Calculated properties

- monoclinic GaAlInB2N5 (space group Cm), -2.4% biaxial strain parallel to (001), zero out-of-plane strain: r2SCAN meta-GGA E_strained − E_unstrained 19.25 meV per atom, mean in-plane normal stress in the tension-positive convention -14.35 GPa
- β-SrHN: DFT (PBEsol) static relative permittivity 38.2
- tetragonal Hf2Ti2O (space group P4/mmm), uniaxial strain ∥ [110]: +1%: PET-OMAD-S (machine-learned potential) E_strained − E_unstrained 0.909 meV per atom, uniaxial tensile stress (negative in compression) 1.802 GPa
- cubic TaPtAl (space group F-43m), uniaxial strain ∥ [110]: -3.6%: mBEEF average volume per atom 17.6 Å³/atom
- trigonal In2GaNSb2 (space group P3m1), +3% biaxial strain parallel to (11-20), zero out-of-plane strain: OFR2 DOS within ~0.2 eV of E_F 0.219 states/eV per atom
- tetragonal BaPbMo2O8 (space group I-4): PET-OMat-S (machine-learned potential) largest normal-mode wavenumber at the simulation cell's Brillouin-zone center 814.5 cm^-1, mixing enthalpy with respect to I41/a PbMoO4 and I41/a BaMoO4 6.318 meV per atom
- cubic Cs2SrCaH6 (space group Fm-3m): r2SCAN meta-GGA average volume per atom 21.2 Å³/atom
- orthorhombic Ti3Ir2AuGa2Al (space group Amm2): DFT-LDA (remark: doubtful: it includes the strain energy of another functional's geometry) E_form -0.72 eV/atom
- rhombohedral LaZrN2 (space group R-3m): DFT (PBEsol) orientation-averaged ρλ product 13.02 10⁻¹⁶ Ω m², ρλ figure of merit for basal-plane transport 13.12 10⁻¹⁶ Ω m², product of resistivity and electron mean free path along the c direction 12.82 10⁻¹⁶ Ω m², Hill-averaged Poisson ratio 0.238, polycrystalline P-wave velocity 6.896 km s⁻¹, shear sound speed (polycrystalline) 4.044 km s⁻¹
- cubic NaBaBiWO6 (space group F-43m): DFT (PBEsol) lowest zone-center optical phonon frequency (negative if imaginary) -139.2 cm^-1
- tetragonal AgMg2GaSe4 (space group I-42m): TASK calculated band gap 2.94 eV
- tetragonal Hf4MoPd (space group P4/mmm): DFT (PBEsol) DOS within ~0.2 eV of E_F 1.171 states/eV per atom, orientationally averaged unscreened plasma frequency 4.446 eV, basal-plane Drude plasma energy ħω_p 4.884 eV, Drude plasma frequency for light polarized along c 3.408 eV, orientation-averaged ρλ product 9.217 10⁻¹⁶ Ω m², ρλ figure of merit for basal-plane transport 7.577 10⁻¹⁶ Ω m²
- Ir2B3 (space group P63/mmc): LAK DOS within ~0.2 eV of E_F 0.199 states/eV per atom
- tetragonal ZnAt2 (space group P42/nmc): rVV10 (remark: doubtful) harmonic average of the effective mass of holes over crystal directions 0.324 m_0
- trigonal TiMoC (space group P31m): r2SCAN meta-GGA DOS within ~0.2 eV of E_F 0.596 states/eV per atom
- trigonal Nb2Mo2CN3 (space group P3m1): DFT-LDA DOS within ~0.2 eV of E_F 0.267 states/eV per atom